DFT results

1. MoTaSe4, nanosheet, uniaxial ΔL/L0 = +1.5% along the in-plane direction orthogonal to a shortest lattice vector: rev-vdW-DF2 density of states N(E) averaged over approximately EF ± 0.2 eV 0.570 states/eV per atom
2. In3Pd in Pm-3m, fixed PdCd3 cell: LAK (remark: doubtful) density of states N(E) averaged over approximately EF ± 0.2 eV 0.320 states/eV per atom
3. SrIr2 in Fd-3m, +2% biaxial strain in the (001) plane, other dimensions held: SCAN density of states N(E) averaged over approximately EF ± 0.2 eV 1.073 states/eV per atom
4. WTa2S6 in Cm, +1% equibiaxial strain in (001): PBE+D3(BJ) density of states N(E) averaged over approximately EF ± 0.2 eV 0.534 states/eV per atom, strain energy Es 2.894 meV/atom, average in-plane stress (σxx + σyy)/2 (tensile > 0) 2.651 GPa